DFT results

La7RuPt4 in Cm; r2SCAN; elastic constant (C44): 6.7 GPa; elastic constant (C55): 16.3 GPa; elastic constant (C66): 24.5 GPa; elastic constant (C15): 1.6 GPa; elastic constant (C25): 3.1 GPa; elastic constant (C35): 4.5 GPa
C15H10CsNO4 in P2_1; r²SCAN+rVV10; elastic constant (C46): 0.2 GPa
Sr4MgSb3O12 in Im-3m; r2SCAN; elastic constant (C11): 273 GPa; elastic constant (C12): 78.8 GPa; elastic constant (C44): 85.5 GPa
BaMgH4 in Cmcm; r2SCAN; elastic constant (C44): 18.2 GPa; elastic constant (C55): 52.1 GPa; elastic constant (C66): 25.0 GPa
C14H20CoCuN4O12 in P-1; r²SCAN+rVV10; elastic constant (C45): -0.9 GPa; elastic constant (C46): 2.7 GPa; elastic constant (C56): -0.3 GPa
Ta6W5Rh in Immm; r2SCAN; elastic constant (C11): 394 GPa; elastic constant (C12): 173 GPa; elastic constant (C13): 204 GPa; elastic constant (C22): 426 GPa; elastic constant (C23): 174 GPa; elastic constant (C33): 401 GPa
Ca2FeN2 in C2/m; r2SCAN; elastic constant (C46): -4.1 GPa
VMnAl in I4mm; r2SCAN; elastic constant (C11): 181 GPa; elastic constant (C12): 62.3 GPa; elastic constant (C13): 60.5 GPa; elastic constant (C33): 202 GPa; elastic constant (C44): 114 GPa; elastic constant (C66): 122 GPa
Mn4FeC2 in C2; r2SCAN; elastic constant (C46): -14.3 GPa
Y6P2Te3Se in C2/m; r²SCAN+rVV10; elastic constant (C11): 172 GPa; elastic constant (C12): 23.9 GPa; elastic constant (C13): 33.9 GPa; elastic constant (C22): 140 GPa; elastic constant (C23): 66.7 GPa; elastic constant (C33): 129 GPa
Sr2SnSbAs in P2_1/m; r²SCAN+rVV10; elastic constant (C11): 46.5 GPa; elastic constant (C12): 17.9 GPa; elastic constant (C13): 24.0 GPa; elastic constant (C22): 70.1 GPa; elastic constant (C23): 29.9 GPa; elastic constant (C33): 58.8 GPa
Ti3Ta3Pt2 in R32; r2SCAN; elastic constant (C11): 347 GPa; elastic constant (C12): 130 GPa; elastic constant (C13): 149 GPa; elastic constant (C33): 332 GPa; elastic constant (C44): 126 GPa; elastic constant (C14): 25.1 GPa
Sr2ZnSbAs in P2_1/m; r²SCAN+rVV10; elastic constant (C44): 26.6 GPa; elastic constant (C55): 9.9 GPa; elastic constant (C66): 23.6 GPa; elastic constant (C15): 8.7 GPa; elastic constant (C25): -1.0 GPa; elastic constant (C35): -1.6 GPa
Tl2U3O8(IO3)4 in P-1; r2SCAN; elastic constant (C11): 87.7 GPa; elastic constant (C12): 9.9 GPa; elastic constant (C13): 15.5 GPa; elastic constant (C22): 31.3 GPa; elastic constant (C23): 13.7 GPa; elastic constant (C33): 38.3 GPa
LaHfAs2 in R-3m; r2SCAN; elastic constant (C11): 167 GPa; elastic constant (C12): 48.7 GPa; elastic constant (C13): 72.8 GPa; elastic constant (C33): 159 GPa; elastic constant (C44): 81.3 GPa; elastic constant (C14): 29.7 GPa
Cu2Si in Cmcm; r2SCAN; elastic constant (C44): 50.3 GPa; elastic constant (C55): 64.5 GPa; elastic constant (C66): 86.2 GPa